| compound | system | method | remark | Bader charge on F in the ground state [e] | Bader charge on F in the core-hole state, including the charge of the hole [e] | initial-state ΔBE(F 1s) range across like atoms (max − min) [eV] |
|---|---|---|---|---|---|---|
| F-covered AlN(0001) (3 F per 4 topmost Al) | surface F atom (bonded to Al; 0.1 Å below the adsorbate-free surface's top heavy atom; one of 5 alike) beside intact adsorbed HNMe2, coverage = 1.00/nm2 | r2SCAN on r2SCAN+rVV10 geometries | the slab has an unscreened polarization field; a bond of the surface opens | -0.85 | -0.02 | 0.61 |